Task: estimate the r2SCAN+rVV10 result for monoclinic InSb2Se [#12].
Answer: bulk modulus 17 GPa

Q: What does r2SCAN+rVV10 give for monoclinic Li2SO4 [#14]?
A: The volume is 11.4 Å³ per atom.

Q: What does r²SCAN give for orthorhombic FeCoNi3 [#63]?
A: The net moment is 1.39 μB per atom.

Task: estimate the r²SCAN result for orthorhombic MoCoB2 [#62].
Answer: volume 9.0 Å³ per atom